DFT results

According to r2SCAN on HSE06 geometries, the F interstitial next to Sn on a lattice site in diamond cubic elemental silicon in Fd-3m (charge 0, spin 1/2, about Cs symmetry, nucleus: Si with 3 Si at 2.33 to 2.34 Å and 1 Sn at 2.51 Å, 2.51 Å from the atom with the most spin, mean of 2 alike) (remark: this charge is never the stable one; probably depends on the cell's size; the isotropic part lacks core polarization) has a ²⁹Si isotropic hyperfine coupling constant of -36.6 MHz and a ²⁹Si anisotropic hyperfine parameter b (with A∥ = a + 2b) of -2.76 MHz.

At the HSE06 level, O on N's site next to a vacancy of N in β-Si3N4 in P63/m (charge -1, spin 1/2, on the N site with 3 Si at a mean 1.73 Å and the N site with 3 Si at a mean 1.74 Å, about Cs symmetry, nucleus: Si with 2 N at 1.90 to 1.91 Å and 2 Si at 2.33 Å, with the most spin) (remark: the isotropic part lacks core polarization) shows a ²⁹Si isotropic hyperfine coupling constant of -252 MHz and a ²⁹Si anisotropic hyperfine parameter b (with A∥ = a + 2b) of -70.1 MHz.

At the r2SCAN on HSE06 geometries level, a Si monovacancy next to O at the C position in 4H-carborundum (4H polytype, charge 0, spin 1, on the hexagonal site of C and the quasi-cubic site of Si, about Cs symmetry, nucleus: Si with 4 C at 1.82 to 1.90 Å, 1.82 Å from the atom with the most spin, mean of 2 alike, the lower in isotropic coupling's size of 2 such) (remark: the isotropic part lacks core polarization) shows a ²⁹Si isotropic hyperfine coupling constant of 11.9 MHz and a ²⁹Si anisotropic hyperfine parameter b (with A∥ = a + 2b) of -0.37 MHz.

According to r2SCAN on HSE06 geometries, As on Si's site next to N on O's site in alpha-quartz SiO2 in P3221 (charge -1, spin 1/2, about C1 symmetry, nucleus: Si with 4 O at 1.60 to 1.63 Å, 3.08 Å from the atom with the most spin) (remark: this charge is never the stable one; the isotropic part lacks core polarization) has a ²⁹Si isotropic hyperfine coupling constant of 11.6 MHz and a ²⁹Si anisotropic hyperfine parameter b (with A∥ = a + 2b) of -0.86 MHz.